First-principles data

Q: What does r2SCAN ΔSCF give for a Ga atom (neighbours O at 1.79, 1.86, 1.91 and 1.92 Å; nearest metal Zn at 2.84 Å) in amorphous InGaZnO4 of low density (5.53 g/cm³) (defect-free, quenched sample 6) (remark: not checked against measurements; a learned potential made the glass)?
A: The core-level Ga 2p binding-energy shift (relative to its element's mean in the defect-free film) is 0.27 eV.